DFT results

| Formula | Symmetry | System | experiment | Theory | Calculated band gap [eV] |
|---|---|---|---|---|---|
| MgHgSe2 | I-42d | +2% uniaxial strain along [001] | - | HSE06 | 1.6 |
| In$_2$AlGaB$_2$P$_6$ | P1 | - | - | HSE06 | 1.3 |
| Hf$_3$TiCN$_3$ | P3m1 | - | - | HSE06 | 0.0 |
| GeSi$_3$ | Cmcm | - | - | GFN1-xTB (tight binding) | 0.3 |
| zinc-blende CdTe | F$\bar{4}$3m | +2% biaxial strain in the (111) plane | unstrained CdTe (F-43m): band gap = 1.49 eV (300 K) | LC-ωPBE | 5.8 |
| CdZn$_3$Se$_2$Te$_2$ | P3m1 | - | - | evGW0@r2SCAN | 1.1 |
| Li2MgHgF6 | R3 | +1% uniaxial strain along [0001] | - | HSE06 | 5.0 |
| SrH$_2$GeO$_2$BrCl | Cm | - | - | evGW0@r2SCAN | 4.8 |